Computed values

r2SCAN+rVV10 gives an O atom (bonded to Ru) of intact adsorbed RuO4 on (2×2)-O/Ru(0001) (0.25 ML, hcp hollow) (areal coverage of 0.99 per square nanometer) (remark: partly dissociated, with a bond stretched by over 18%; at best metastable, as a reacted form is lower) a bonded O–Ru distance of 1.65 angstrom and a height above the topmost non-hydrogen atom of the adsorbate-free surface of 3.1 angstrom.
r2SCAN+rVV10 gives an O atom (bonded to Ru, and to 2 Rh of the surface; one of 2 alike) of intact adsorbed RuO4 on bare (111)-oriented rhodium surface (areal coverage of 1.01 per square nanometer) (remark: partly dissociated, with a bond stretched by over 18%; at best metastable, as a reacted form is lower) a bonded O–Ru distance of 1.99 angstrom, a smallest r(O–Rh) to a substrate atom of 2.02 angstrom, a longest O–Rh bond length to the surface of 2.04 angstrom and a height above the topmost non-hydrogen atom of the adsorbate-free surface of 1.6 angstrom.